r2SCAN run on YbNi2Si2 in I4/mmm finished: second-order elastic constant C11 = 217 GPa, second-order elastic constant C12 = 69.9 GPa, second-order elastic constant C13 = 95.8 GPa, second-order elastic constant C33 = 217 GPa, second-order elastic constant C44 = 83.7 GPa, second-order elastic constant C66 = 50.6 GPa